Computed values

We ran PBEsol on monoclinic InGaScAlO₆ (No. 8) (remark: doubtful: it includes the strain energy of another functional's geometry) and found that its excess enthalpy over a mechanical mixture of Cm InGaAl₂O₆ and Cm InGaSc₂O₆ is 70.38 meV/atom.